First-principles data

## tetragonal (P42/nmc) ZrO₂ co-doped with 3.12 at.% Sc and 3.12 at.% V (cation basis), fully relaxed, single Zr₃₀ScVO₆₄ SQS
r2SCAN results
remark: not checked against measurements
smallest of the three pseudocubic lattice parameters: 5.089 Å
middle pseudocubic lattice parameter: 5.091 Å
longest pseudocubic lattice parameter: 5.219 Å

## P42/nmc tetragonal ZrO₂:N (6.25% of anion sites) with charge-compensating V_O (3.12% of O sites), fully relaxed Zr₃₂O₅₈N₄ supercell
r2SCAN results
remark: not checked against measurements
smallest of the three pseudocubic lattice parameters: 5.093 Å
middle pseudocubic lattice parameter: 5.105 Å
longest pseudocubic lattice parameter: 5.184 Å

## strontium-doped ZrO₂, monoclinic P21/c polymorph, 3.12% cation-site substitution, 1.56% of O sites vacant as compensation, polar-phase (001) in-plane lattice, ε∥ = +2%, this phase in its lowest-energy epitaxial orientation, single quasirandom Zr₃₁SrO₆₃ supercell
r2SCAN results
remark: not checked against measurements
smallest of the three pseudocubic lattice parameters: 5.179 Å
middle pseudocubic lattice parameter: 5.182 Å
longest pseudocubic lattice parameter: 5.403 Å

## t-phase (P42/nmc) HfO₂ containing 6.25 at.% Al on a cation basis and compensating V_O on 1.56% of the O sites, with Al successively filling adjacent cation planes parallel to (001) of the polar phase, fully relaxed Hf₃₀Al₂O₆₃ supercell
r2SCAN results
remark: not checked against measurements; the tetragonal cell is distorted, and is tetragonal only on average
smallest of the three pseudocubic lattice parameters: 5.053 Å
middle pseudocubic lattice parameter: 5.076 Å
longest pseudocubic lattice parameter: 5.172 Å